First-principles data

| Compound | System | Functional | Remark | r(Ru-H) [Å] | Shortest Ru–Ru bond length [Å] | Longest Ru–Ru bond [Å] |
|---|---|---|---|---|---|---|
| bare Ru(0001) | surface Ru atom (bonded to H and 9 Ru; level with the adsorbate-free surface's top heavy atom; one of 4 alike) beside reacted SiH2I2 (split into Si (on Ru), 2 × H (on Ru) and 2 × I (on Ru)), coverage 0.99 per nm² | r2SCAN+rVV10 | other products may be lower | 1.90 | 2.55 | 2.73 |